Computed values

r2SCAN+rVV10 run on bulk brookite (Pbca) TiO2 (remark: not checked against measurements; these methods wrongly put other TiO2 phases below rutile) finished: energy relative to bulk rutile (P42/mnm) = -15.8 meV per cation